{"formula": "Pt5Zn", "sg": "P4/mmm, #123", "xc": "r2SCAN meta-GGA", "ρ_calc [g/cm³]": 19.30, "nearest-neighbor distance averaged over all atoms [angstrom]": 2.719, "lattice parameter along the a axis [angstrom]": 2.775, "lattice constant c [angstrom]": 11.63, "⟨d⟩ from the Zn site to its 12 NNs [angstrom]": 2.700}